According to PBEsol+D3(BJ), Li8SnGeO8 (space group Amm2) ([010], [001] shear strain component = +4.5%) has a mh* (harmonic average over directions) of 1.530 mₑ.

At the LAK level, CrRu3 (space group Pm-3m) (+0.8% strain applied along the [001] axis) shows a density of states within about 0.2 eV of the Fermi energy of 1.048 states/eV per atom, a Fermi-surface average of vF of 4.509 10⁵ m/s, an energy relative to the unstrained structure of 0.617 meV/atom and a uniaxial stress (tension positive) of 1.990 GPa.

At the PBEsol level, V3Mo3Si2 (space group R32) ([1-100], [0001] shear strain component = +1.8%) shows a density of states within about 0.2 eV of the Fermi energy of 0.410 states/eV per atom, an energy relative to the unstrained structure of 1.936 meV/atom and a shear stress of 2.594 GPa.

According to r2SCAN, Ca3Fe2O5I2 (space group I4/mmm) has a magnetic moment per atom of 0.79 Bohr magnetons per atom.

According to HSE06, Ti5Ir (space group Cmmm) has a computed energy band gap of 0.00 eV.

At the TASK level, Mg2YSbO6 (space group R3) shows a computed energy band gap of 5.43 eV.

At the r2SCAN level, Hg4ZnSeTe4 (space group R3m) (+1% strain applied along the [0001] axis) shows an a-axis lattice constant of 4.519 angstrom, a lattice constant c of 56.11 angstrom, a calculated density of 7.314 g/cm³, a mean distance to the closest neighbouring atom of 2.743 angstrom, a shortest bond length from Hg to its first coordination sphere of 2.675 angstrom and a maximum first-shell bond length around mercury of 2.852 angstrom.

At the r2SCAN level, MgAl2B6 (space group P6/mmm) shows a bulk modulus B0 of 189 GPa.

According to RPA@r²SCAN, TiTa2Mo (space group F-43m) has an energy relative to the Immm phase of 56.64 meV/atom.

According to PBEsol, yttrium pentaphosphide (space group P2_1/m) (+3% strain applied along the [100] axis) has an average volume per atom of 19.9 Å³ per atom.

At the PBEsol level, rhombohedral LaCuO3 shows a density of states within about 0.2 eV of the Fermi energy of 0.277 states/eV per atom.

According to r2SCAN, LiAg2SbSe4 (space group P-42m) has an isotropic shear modulus μ (Hill approximation) of 4.30 GPa, a Hill Young's modulus EH of 11.32 GPa, a second-order elastic constant C11 of 19.62 GPa, a second-order elastic constant C12 of 9.00 GPa and a second-order elastic constant C13 of 4.48 GPa.

According to PBEsol, ScIn2S4 (space group Imma) ([100], [001] shear strain component = +1.5%) has a density of states within about 0.4 eV of the Fermi energy of 0.396 states/eV per atom, an energy relative to the unstrained structure of 0.401 meV/atom and a shear stress of 0.378 GPa.

At the MACE-MPA-0 (machine-learned potential) level, Ce2AgAuSn2 (space group P3m1) shows a second-order elastic constant C44 of 49.90 GPa, a Poisson's ratio (Voigt–Reuss–Hill average) of 0.256, a polycrystalline P-wave velocity of 3.604 km/s, a transverse acoustic velocity vT in polycrystalline form of 2.063 km/s and a θD from elastic constants of 232.6 K.

According to r²SCAN+D3(BJ), C17H15NS4 (space group P1) (remark: doubtful: the cell isn't fully relaxed) has a static dielectric constant κ of 4.5.

At the HSE06 level, Sc2TaNbN4O2 (space group Pm) (remark: doubtful) shows an electron effective mass of 1.36 mₑ.